{"compound": "gaseous BMe2(NMe3)", "system": "name: dimethyl(trimethylamine)boron", "method": "ωB97M-V//ωB97X-D3(BJ)", "remark": "not checked against measurements", "IE_v [eV]": 4.96, "adiabatic ionisation energy [eV]": 4.07}
{"compound": "gaseous RhH(CO)", "system": "name: carbonylhydridorhodium", "method": "r2SCAN-D4//ωB97X-D3(BJ)", "remark": "not checked against measurements", "IE_v [eV]": 8.27, "adiabatic ionisation energy [eV]": 8.27, "electron affinity at the fixed neutral geometry [eV]": 0.71, "adiabatic electron affinity EA_ad [eV]": 1.25, "VDE of the anion [eV]": 2.14}
{"compound": "gaseous ZrEtCl", "system": "name: chloro(ethyl)zirconium", "method": "ωB97M-V//ωB97X-D3(BJ)", "remark": "not checked against measurements; a ground state's spin is unsure", "IE_v [eV]": 6.38, "adiabatic ionisation energy [eV]": 6.28, "electron affinity at the fixed neutral geometry [eV]": 0.73, "adiabatic electron affinity EA_ad [eV]": 0.88}
{"compound": "gaseous SnF4(py)", "system": "name: tetrafluoro(pyridine)tin", "method": "PBE0-D3(BJ)//ωB97X-D3(BJ)", "remark": "not checked against measurements", "IE_v [eV]": 10.92, "adiabatic ionization energy (AIE) with the cation as a loose complex of fragments [eV]": 10.00, "electron affinity at the fixed neutral geometry [eV]": 0.84, "adiabatic electron affinity EA_ad [eV]": 1.43, "VDE of the anion [eV]": 2.93}
{"compound": "gaseous MgH", "system": "name: magnesium monohydride", "method": "CCSD(T)//ωB97X-D3(BJ)", "remark": "not checked against measurements", "IE_v [eV]": 6.93, "adiabatic ionisation energy [eV]": 6.92, "electron affinity at the fixed neutral geometry [eV]": 0.80, "adiabatic electron affinity EA_ad [eV]": 0.87, "VDE of the anion [eV]": 0.91}
{"compound": "gaseous CaBr2", "system": "name: calcium dibromide", "method": "CCSD(T)//ωB97X-D3(BJ)", "remark": "not checked against measurements", "IE_v [eV]": 10.24, "adiabatic ionisation energy [eV]": 9.30, "electron affinity at the fixed neutral geometry [eV]": 0.94, "adiabatic electron affinity EA_ad [eV]": 1.16, "VDE of the anion [eV]": 1.42}
{"compound": "gaseous SiH2Et2", "system": "name: diethylsilane", "method": "B2GP-PLYP-D3(BJ)//ωB97X-D3(BJ)", "remark": "not checked against measurements", "IE_v [eV]": 10.19, "adiabatic ionisation energy [eV]": 9.25}
{"compound": "gaseous SiF2(NEt2)", "system": "name: (diethylamido)difluorosilicon", "method": "ωB97M-V//ωB97X-D3(BJ)", "remark": "not checked against measurements", "IE_v [eV]": 7.99, "adiabatic ionisation energy [eV]": 6.83, "electron affinity at the fixed neutral geometry [eV]": 0.94, "adiabatic electron affinity EA_ad [eV]": 1.91, "VDE of the anion [eV]": 2.74}
{"compound": "gaseous AlH(NH2)2", "system": "name: diamidohydridoaluminium", "method": "ωB97M-V//ωB97X-D3(BJ)", "IE_v [eV]": 9.46}
{"compound": "gaseous TiI2", "system": "name: titanium diiodide", "method": "B2GP-PLYP-D3(BJ)//ωB97X-D3(BJ)", "IE_v [eV]": 8.00}
{"compound": "gaseous TeH(vinyl)", "system": "name: hydrido(vinyl)tellurium", "method": "ωB97M-V//ωB97X-D3(BJ)", "remark": "not checked against measurements", "IE_v [eV]": 8.31, "adiabatic ionisation energy [eV]": 8.17}
{"compound": "gaseous PI3", "system": "name: phosphorus triiodide", "method": "ωB97M-V//ωB97X-D3(BJ)", "IE_v [eV]": 8.99}
{"compound": "gaseous V(SH)", "system": "name: (sulfanyl)vanadium", "method": "CCSD(T)//ωB97X-D3(BJ)", "remark": "not checked against measurements", "IE_v [eV]": 7.03, "adiabatic ionisation energy [eV]": 6.99, "adiabatic electron affinity EA_ad [eV]": 1.12}
{"compound": "gaseous Ga(vinyl)2", "system": "name: divinylgallium", "method": "ωB97M-V//ωB97X-D3(BJ)", "remark": "not checked against measurements", "IE_v [eV]": 7.15, "adiabatic ionisation energy [eV]": 5.99, "electron affinity at the fixed neutral geometry [eV]": 0.75, "adiabatic electron affinity EA_ad [eV]": 1.32, "VDE of the anion [eV]": 1.70}
{"compound": "gaseous CF2I", "system": "name: difluoroiodomethyl radical", "method": "r2SCAN-D4//ωB97X-D3(BJ)", "remark": "not checked against measurements", "IE_v [eV]": 9.20, "electron affinity at the fixed neutral geometry [eV]": 0.77, "adiabatic electron affinity EA_ad [eV]": 2.30, "VDE of the anion [eV]": 3.27}
{"compound": "gaseous AlMe2(vinyl)", "system": "name: dimethyl(vinyl)aluminium", "method": "CCSD(T)//ωB97X-D3(BJ)", "remark": "not checked against measurements", "IE_v [eV]": 9.91, "adiabatic ionisation energy [eV]": 8.98}